Computed values

| compound | symmetry | system | functional | remark | Eem for hole capture at q = +1 (vertical, if radiative) [eV] | E_opt (vertical), hole photoionization to the valence band from charge +2 [eV] |
|---|---|---|---|---|---|---|
| monoclinic HfO₂ | P2₁/c | W_Hf, N↑ − N↓ equivalent to 0 μB at q = +2 and 1 μB at q = +1 | HISS | the host also self-traps holes; such values missed their lab check | 2.15 | 4.14 |